Calculated properties

Task: estimate the DFT (r2SCAN) result for AlGa2Rh4Y (space group R-3m).
Answer: distance between the nearest rhodium and aluminum atoms 2.46 angstrom, distance between the nearest rhodium and gallium atoms 2.58 angstrom and distance between the nearest yttrium and rhodium atoms 2.79 angstrom